Calculated properties

compound  functional  C-O bond length in the transition state (breaking bond) [angstrom]  magnitude of the imaginary frequency at the transition state in the rigid-slab approximation [cm-1]  net QTAIM charge on the adsorbate in the transition state [e]  zero-point vibrational energy correction to the forward reaction barrier [eV]
surface reaction CHOH* → CH* + OH* on η2 CuAl(001) (Al/Cu termination, b < c < a setting)  rev-vdW-DF2  2.06  308  -1.80  -0.08